Simulation summary

## TiO2(110) [P4_2/mnm] on a RbLaO2(10-14) [R-3m] substrate
r2SCAN+rVV10 results
interfacial work of separation: 1.29 J/m2
shortest interatomic distance across the interface: 1.74 Å
interfacial dipole: 2.79 eV

## LaPt2(111) [Fd-3m] on a Li2O(111) [Fm-3m] substrate
r2SCAN+rVV10 results
remark: this method failed a lab check: work of separation
interfacial work of separation: 1.24 J/m2

## P-3m1 Ta2C(10-10) on I4/mcm Nb5Ge3(110)
r2SCAN+rVV10 results
interfacial work of separation: 6.36 J/m2
shortest interatomic distance across the interface: 2.05 Å
contact potential difference: 1.37 eV

## Pnnm CaCl2(010) on P4/nmm BaHI(001)
r2SCAN+rVV10 results
interfacial work of separation: 0.16 J/m2
shortest interatomic distance across the interface: 3.19 Å
interfacial dipole: 0.22 eV

## BaSi2O5(100) [Pnma] on a MgTiO3(0001) [R-3] substrate
r2SCAN+rVV10 results
interfacial work of separation: 1.31 J/m2
shortest interatomic distance across the interface: 1.94 Å
interfacial dipole: -1.99 eV

## Tl(0001) [P6_3/mmc] on a ZnGa2O4(111) [Fd-3m] substrate
r2SCAN+rVV10 results
remark: this method failed a lab check: work of separation
interfacial work of separation: 1.70 J/m2

## Co2FeAl(110) [Fm-3m] on a BiFeO3(11-20) [R3c] substrate
r2SCAN+rVV10 results
remark: this method failed a lab check: work of separation
interfacial work of separation: 2.20 J/m2

## Au(111) on a KCl(001) (rock salt type) substrate
r2SCAN+rVV10 results
remark: this method failed a lab check: a work of adhesion's change between two substrates
interfacial work of separation: 0.39 J/m2
work of adhesion (capped at twice the metal surface energy): 0.39 J/m2
contact angle: 133 deg

## La(111) [Fm-3m] on a SiGe(110) [F-43m] substrate
r2SCAN+rVV10 results
remark: this method failed a lab check: work of separation
interfacial work of separation: 2.77 J/m2

## Sr(001) on Ta2Si(112) (CuAl2 structure)
r2SCAN+rVV10 results
interfacial work of separation: 1.85 J/m2
work of adhesion (capped at twice the metal surface energy): 0.84 J/m2
contact angle: 0 deg
film–substrate separation: 2.14 Å

## HgCdTe2(100) [P-4m2] [zincblende (110)] on an AlGaAs2(112) [P-4m2] [zincblende (110)] substrate
r2SCAN+rVV10 results
interfacial work of separation: 0.51 J/m2
shortest interatomic distance across the interface: 2.50 Å
interfacial dipole: -0.04 eV

## LaRh(111) [Cmcm] on a CuGaO2(01-12) [R-3m] substrate
r2SCAN+rVV10 results
remark: this method failed a lab check: work of separation
interfacial work of separation: 1.46 J/m2

## AgMg(110) on an YF3(010) (β-YF3 type) substrate
r2SCAN+rVV10 results
remark: this method failed a lab check: a work of adhesion's change between two substrates
interfacial work of separation: 0.41 J/m2
work of adhesion (capped at twice the metal surface energy): 0.41 J/m2
contact angle: 129 deg

## HoRh(110) [Pm-3m] on a KCl(100) [Fm-3m] substrate
r2SCAN+rVV10 results
remark: this method failed a lab check: work of separation
interfacial work of separation: 0.47 J/m2

## R-3c AlF3(10-11) on R-3c NaNO3(0001)
r2SCAN+rVV10 results
interfacial work of separation: 1.07 J/m2
shortest interatomic distance across the interface: 2.05 Å
interfacial dipole: 2.32 eV

## Pm-3m ScRh3(110) on P42/mnm SnO2(110)
r2SCAN+rVV10 results
remark: this method failed a lab check: work of separation
interfacial work of separation: 2.20 J/m2

## HfO2(010) [Pbca] on an AlGaN2(100) [Pmc2_1] [wurtzite (11-20)] substrate
r2SCAN+rVV10 results
interfacial work of separation: 4.65 J/m2
shortest interatomic distance across the interface: 1.78 Å
interfacial dipole: 0.74 eV

## Pt2Si(112) [I4/mmm] on a LaVO4(010) [P2_1/c] substrate
r2SCAN+rVV10 results
remark: this method failed a lab check: work of separation
interfacial work of separation: 0.94 J/m2

## Pd(001) on a TiN(001) (rock salt type) substrate
r2SCAN+rVV10 results
interfacial work of separation: 2.82 J/m2
work of adhesion (capped at twice the metal surface energy): 2.82 J/m2
contact angle: 70 deg
film–substrate separation: 2.09 Å

## CuAl(10-1) [C2/m] on a BaMg2Sb2(0001) [P-3m1] substrate
r2SCAN+rVV10 results
remark: this method failed a lab check: work of separation
interfacial work of separation: 1.53 J/m2

## 6H SiC(0001)B on a GaS(0001) [P6_3/mmc] substrate
r2SCAN+rVV10 results
interfacial work of separation: 0.50 J/m2
shortest interatomic distance across the interface: 2.37 Å
interfacial dipole: 0.78 eV

## P-3m1 BaMg2As2(0001) on Pnma Sb2S3(100)
r2SCAN+rVV10 results
interfacial work of separation: 0.47 J/m2
shortest interatomic distance across the interface: 2.49 Å
interfacial dipole: -0.64 eV

## PtTe(0001) [R-3m] on a TaRu(101) [P4/mmm] substrate
r2SCAN+rVV10 results
interfacial work of separation: 1.98 J/m2
shortest interatomic distance across the interface: 2.62 Å
contact potential difference: 0.09 eV

## Sb(0001) [R-3m] on a GeAsSe(001) [Pnna] substrate
r2SCAN+rVV10 results
remark: this method failed a lab check: work of separation
interfacial work of separation: 0.26 J/m2